Formula & System & Theory & Remark & Bader charge transfer per unit area, S (positive when the S donates electrons) [e/nm²] \\
\hline
the bcc Mo(110) / 7.1 S atoms per nm² / bcc Mo(110) junction & listed from the bottom up, close-packed rows parallel & r²SCAN & an idealized interface & -7.3 \\
the C54 TiSi2(001) / 6.8 S atoms per nm² / C54 TiSi2(001) junction & listed from the bottom up, close-packed rows parallel, with a the shortest axis and c the longest & r²SCAN & an idealized interface; a lower structure may exist & -8.7 \\
face-centred cubic Rh(111) / S / face-centred cubic Rh(111) stack with S at 12.4 × 10¹⁴ cm⁻² & written from bottom to top, close-packed rows parallel, upper lead a twin of the lower & r²SCAN & an idealized interface; a lower structure may exist & -4.4 \\